First-principles data

r²SCAN predicts that Sc5 Zr1 (Cm, monoclinic) has a net magnetic moment μ of 0.41 Bohr magnetons per atom.
r²SCAN+rVV10 gives Eu1 Hg1 K1 Se3 (Cmcm, orthorhombic) a net magnetic moment μ of 0.00 Bohr magnetons per atom.